DFT results

HSE run on sodium azide (NaN₃) (space group Immm) finished: calculated bandgap energy = 5.14 eV
HSE run on ScOAt (space group Pmmn) finished: calculated bandgap energy = 2.37 eV